DFT results

r2SCAN+rVV10 run on monoclinic Ni3Co2Pt [No. 6] (remark: doubtful: it includes the strain energy of another functional's geometry) finished: energy of mixing from NiPt and NiCo in the P2/m structure = 12.06 meV/atom